First-principles data

The reaction Si-H* + Ru(dmbd)(CO)3 → Si-Ru(CO)3(dmbd·H)* (Ru(dmbd)(CO)3 = tricarbonyl(2,3-dimethylbutadiene)ruthenium) on Si(100)-(2×1) surface with one NH2 and one H per dimer and all NH2 groups aligned on one side of the row (1.18 nm² supercell, gas pressure 10 Pa) was studied in transition-state theory on optB88-vdW//r2SCAN+rVV10 (remark: r2SCAN+rVV10 missed its lab check on sticking probabilities; the saddle may be that of another motion; with estimated vibrations), where its log10 of the rate constant from the adsorbed state in s⁻¹ at 250 °C equals -2.3.
H2 adsorbed on a full inhibitor layer of octylphosphonic acid (bound by OctPO3H2 → PC8H18O3* + ½ H2; 5.4 per nm²) on bare W(110) (1.48 nm² cell) was studied in r2SCAN+rVV10, where its Δμz of the cell on adsorption, with z along the outward normal and positive meaning positive end outward equals 0.00 e Å, its change in work function upon adsorption equals 0.00 eV, its shift in the adsorption energy due to zero-point vibrations equals 0.16 eV and its adsorption entropy ΔS_ads at 250 °C and 1 bar, harmonic approximation equals -125 J/(mol K).
Bis(cyclopentadienyl)dimethylhafnium adsorbed on a full inhibitor layer of pyridine (bound by pyridine → C5H4N* + ½ H2; 4.7 per nm²), less one molecule per cell, on clean (111) surface of copper (1.48 nm² supercell, gas pressure 10 Pa) was studied in transition-state theory on rev-vdW-DF2//r2SCAN+rVV10 (remark: not checked against measurements; with estimated vibrations), where its log10 of the equilibrium fractional coverage by the intact molecule at 250 °C, ignoring reactions equals -9.1.
(1,3-cyclohexadiene)(methylcyclopentadienyl)iridium adsorbed on amorphous Si3N4 with 4.3×10¹⁴ cm⁻² NH2 and 4.3×10¹⁴ cm⁻² NH (supercell area of 1.16 nm²) was studied in r2SCAN+rVV10 (remark: one patch of a glass that a learned potential made; the slab has a lower form), where its Δμz of the cell on adsorption, with z along the outward normal and positive meaning positive end outward equals 0.07 e Å, its shift in the adsorption energy due to zero-point vibrations equals 0.02 eV and its adsorption entropy ΔS_ads at 250 °C and 1 bar, harmonic approximation equals -197 J/(mol K).